Computed values

formula, system, theory, remark, result
a-In-Ga-O (cation ratio In:Ga = 1:2), "Ga atom (bonded to 4 O; 2.43 Å from the defect) at interstitial H (charge -1; as a hydroxyl; nearest metals Ga at 2.4 Å, Ga at 2.5 Å, Ga at 2.7 Å, Ga at 2.8 Å and In at 3.2 Å)", r2SCAN meta-GGA, "not checked against measurements; a learned potential made the glass; it may ionize in a larger cell; metals trap two of the electrons, and in HSE06 such forms are almost never as stable as charge +1; without the cell's charged background, about 0.2 eV higher per unit of positive charge; with the core hole its sign may differ", initial-state Ga 1s binding-energy shift (relative to its element's mean in the defect-free film) -0.10 eV; initial-state Ga 1s binding-energy shift (relative to the same atom without the defect) -0.27 eV
a-Ga-Zn-O (cation ratio Ga:Zn = 1:1), "Ga atom (bonded to 4 O; 3.88 Å from the defect) at an O vacancy (charge +2; the missing O was bonded to 2 Ga and 1 Zn; nearest metals Zn at 2.5 Å, Ga at 2.9 Å, Ga at 2.9 Å, Zn at 2.9 Å and Ga at 3.1 Å)", HSE06 on r2SCAN geometries, such values missed their lab check; a learned potential made the glass; includes a lasting rearrangement of the glass, quadrupole coupling C_Q of ⁷¹Ga -6.9 MHz
"InAs:Ti (F-43m, N_Ti = 5.6×10²⁰ cm⁻³, 3.12% of In sites)", "dopants: neutral and periodic, lattice: undoped r2SCAN+rVV10, site symmetry: -42m", r2SCAN meta-GGA, "not checked against measurements; another form is close in energy, and other methods may prefer it", calculated change in the band gap from the dopants' lattice strain alone 0.017 eV
α-Ga2O3 (R-3c) with Si on 6.25% of the Ga sites (2.6×10²¹ cm⁻³), "periodic array of neutral dopants, at the undoped r2SCAN lattice, no spin-orbit coupling", r2SCAN meta-GGA, not checked against measurements, number of free electrons per dopant 1